Simulation summary

monoclinic ZrHfO₄ (Pc, monoclinic), Nᵢ center, polar orthorhombic phase, alternating Hf/Zr (001) layers, charge state -3, O site coordinated by 2 Zr (2.04–2.16 Å) and 1 Hf (2.13 Å) by r²SCAN (remark: such values missed their lab check, which had only other elements; metastable, as the same atoms form a lower defect) → Zr 3d binding energy shift from the defect-free crystal in the initial-state approximation, for one atom 1.8 Å from the defect centre (lower value of 2 site types at this distance) -0.72 eV, initial-state ΔEB(Zr 3d) w.r.t. perfect crystal (one atom at r = 1.8 Å from defect center, higher-valued of 2 site types at this r) -0.62 eV, initial-state Zr 3d BE shift vs. pristine bulk (one atom, 3.3 Å from defect center) -0.34 eV
m-ZrO₂, Nᵢ center, charge state -1, at the O site coordinated by 3 Zr at 2.05–2.16 Å by r²SCAN (remark: such values missed their lab check, which had only other elements) → initial-state Zr 3d BE shift vs. pristine bulk (one atom, 2.1 Å from defect center) -0.39 eV, Zr 3d binding energy shift from the defect-free crystal in the initial-state approximation, for one atom 2.2 Å from the defect centre (lower value of 2 site types at this distance) -0.32 eV, initial-state ΔEB(Zr 3d) w.r.t. perfect crystal (one atom at r = 2.2 Å from defect center, higher-valued of 2 site types at this r) -0.17 eV, initial-state Zr 3d BE shift vs. pristine bulk (one atom, 3.1 Å from defect center) -0.11 eV